{"compound": "Au3Ga2Sr", "space_group": "P6/mmm", "method": "LDA", "electronic density of states near the Fermi level (within about 0.2 eV) [states/eV per atom]": 0.436}
{"compound": "MgPd3Pt2", "space_group": "P-3m1", "method": "LDA (VWN)", "electronic density of states near the Fermi level (within about 0.2 eV) [states/eV per atom]": 0.883}
{"compound": "AgSb2Ti6", "space_group": "P-62m", "method": "HISS+SOC", "electronic density of states near the Fermi level (within about 0.2 eV) [states/eV per atom]": 0.583}
{"compound": "Ir4PdPt3", "space_group": "I4/mmm", "system": "same cell size and shape as Co4PdPt3", "method": "GGA-PBEsol", "electronic density of states near the Fermi level (within about 0.2 eV) [states/eV per atom]": 1.108}
{"compound": "FPdSe2", "space_group": "C222_1", "system": "+3% [100] uniaxial strain", "method": "r²SCAN", "electronic density of states near the Fermi level (within about 0.2 eV) [states/eV per atom]": 0.479, "energy relative to the unstrained structure [meV atom⁻¹]": 2.025, "stress along the uniaxial loading direction (positive for tension) [GPa]": 1.173}
{"compound": "HfN2Sn2Zr3", "space_group": "P3m1", "method": "HSE", "electronic density of states near the Fermi level (within about 0.2 eV) [states/eV per atom]": 0.344}
{"compound": "CuHf2In", "space_group": "P4/mmm", "method": "HSE", "electronic density of states near the Fermi level (within about 0.2 eV) [states/eV per atom]": 0.452, "average Fermi velocity [10⁵ m/s]": 3.104, "Hill-averaged shear modulus GH [GPa]": 34.87, "isotropic Young's modulus in the Voigt–Reuss–Hill (VRH) scheme [GPa]": 95.00, "elastic tensor component C11 [GPa]": 150.3, "elastic tensor component C12 [GPa]": 83.27}
{"compound": "AlAu4Ca2GaMg2", "space_group": "C222", "system": "-4.5% equibiaxial strain in (010)", "method": "GGA-PBEsol", "remark": "doubtful", "electronic density of states near the Fermi level (within about 0.2 eV) [states/eV per atom]": 0.447}
{"compound": "Al4GePt", "space_group": "P4/mmm", "method": "HSE12s", "electronic density of states near the Fermi level (within about 0.2 eV) [states/eV per atom]": 0.176}
{"compound": "Ga4Ni2Y", "space_group": "I4/mmm", "method": "HSE", "electronic density of states near the Fermi level (within about 0.2 eV) [states/eV per atom]": 0.386}
{"compound": "AuCu2Ag", "space_group": "Pmmm", "method": "MN15-L", "remark": "doubtful: the average over energy may be far from the value at the Fermi level itself, and can even change the other way", "electronic density of states near the Fermi level (within about 0.2 eV) [states/eV per atom]": 0.262}
{"compound": "Ga2Pd4ScZn", "space_group": "P4/mmm", "method": "rev-vdW-DF2", "electronic density of states near the Fermi level (within about 0.2 eV) [states/eV per atom]": 0.505}